First-principles data

| Compound | Symmetry | Method | Result |
|---|---|---|---|
| NaLi4Cl5 | C2/m | r²SCAN + SOC | SOC-induced split-off energy of the valence band 0.13 eV; valence-band spin splitting 0.00 meV; spin-splitting coefficient αVB 0.00 eV Å; spin splitting of the conduction band 0.00 meV; coefficient α of the linear-in-k spin splitting in the conduction band 0.00 eV Å |
| LaSF | P63/mmc | r²SCAN + SOC | SOC-induced split-off energy of the valence band 0.17 eV; valence-band spin splitting 0.00 meV; spin-splitting coefficient αVB 0.00 eV Å; spin splitting of the conduction band 0.00 meV; coefficient α of the linear-in-k spin splitting in the conduction band 0.00 eV Å |
| CuScSe2 | P2/m | r²SCAN + SOC | SOC-induced split-off energy of the valence band 0.25 eV; valence-band spin splitting 0.00 meV; spin-splitting coefficient αVB 0.00 eV Å; spin splitting of the conduction band 0.00 meV; coefficient α of the linear-in-k spin splitting in the conduction band 0.00 eV Å |
| MoO2ICl | Cc | r²SCAN + SOC | SOC-induced split-off energy of the valence band 0.27 eV; valence-band spin splitting 32 meV; spin splitting of the conduction band 63 meV |
| ZnBeSe2 | Pna21 | r²SCAN + SOC | SOC-induced split-off energy of the valence band 0.40 eV; valence-band spin splitting 0.00 meV; spin splitting of the conduction band 0.00 meV |
| Sr2TeI2 | P-3m1 | r²SCAN + SOC | SOC-induced split-off energy of the valence band 0.80 eV; valence-band spin splitting 0.00 meV; spin-splitting coefficient αVB 0.00 eV Å; spin splitting of the conduction band 0.00 meV; coefficient α of the linear-in-k spin splitting in the conduction band 0.00 eV Å |
| Ca3MgTe4 | Cmmm | r²SCAN + SOC | SOC-induced split-off energy of the valence band 0.88 eV; valence-band spin splitting 0.00 meV; spin-splitting coefficient αVB 0.00 eV Å; spin splitting of the conduction band 0.00 meV; coefficient α of the linear-in-k spin splitting in the conduction band 0.00 eV Å |
| Ba3LuYS6 | R-3c | r²SCAN + SOC | SOC-induced split-off energy of the valence band 0.15 eV; valence-band spin splitting 0.00 meV; spin-splitting coefficient αVB 0.00 eV Å; spin splitting of the conduction band 0.00 meV; coefficient α of the linear-in-k spin splitting in the conduction band 0.00 eV Å |
| La4YN5 | I4 | r²SCAN + SOC | SOC-induced split-off energy of the valence band 0.30 eV; valence-band spin splitting 0.00 meV; spin-splitting coefficient αVB 0.15 eV Å; spin splitting of the conduction band 0.00 meV |
| barium hexafluorostannate (BaSnF6) | R-3 | r²SCAN + SOC | SOC-induced split-off energy of the valence band 0.059 eV; valence-band spin splitting 0.00 meV; spin-splitting coefficient αVB 0.00 eV Å; spin splitting of the conduction band 0.00 meV; coefficient α of the linear-in-k spin splitting in the conduction band 0.00 eV Å |
| Cs2KAlCl6 | Fm-3m | r²SCAN + SOC | SOC-induced split-off energy of the valence band 0.066 eV; valence-band spin splitting 0.00 meV; spin-splitting coefficient αVB 0.00 eV Å; spin splitting of the conduction band 0.00 meV; coefficient α of the linear-in-k spin splitting in the conduction band 0.00 eV Å |
| CsAg3ZrSe4 | P-43m | r²SCAN + SOC | SOC-induced split-off energy of the valence band 0.052 eV; valence-band spin splitting 0.00 meV; spin splitting of the conduction band 0.00 meV |
| ZnAl2O4 spinel | Fd-3m | r²SCAN + SOC | SOC-induced split-off energy of the valence band 0.003 eV; valence-band spin splitting 0.00 meV; spin-splitting coefficient αVB 0.00 eV Å; spin splitting of the conduction band 0.00 meV; coefficient α of the linear-in-k spin splitting in the conduction band 0.00 eV Å |
| SrAg2Te2 | P-3m1 | r²SCAN + SOC | SOC-induced split-off energy of the valence band 0.64 eV; valence-band spin splitting 0.00 meV; spin-splitting coefficient αVB 0.00 eV Å; spin splitting of the conduction band 0.00 meV; coefficient α of the linear-in-k spin splitting in the conduction band 0.00 eV Å |
| Cd6PdO8 | Fm-3m | r²SCAN + SOC | SOC-induced split-off energy of the valence band 0.064 eV; valence-band spin splitting 0.00 meV; spin-splitting coefficient αVB 0.00 eV Å; spin splitting of the conduction band 0.00 meV; coefficient α of the linear-in-k spin splitting in the conduction band 0.00 eV Å |
| InAl2P3 | Cc | r²SCAN + SOC | SOC-induced split-off energy of the valence band 0.075 eV; valence-band spin splitting 0.00 meV; spin splitting of the conduction band 0.00 meV; coefficient α of the linear-in-k spin splitting in the conduction band 0.08 eV Å |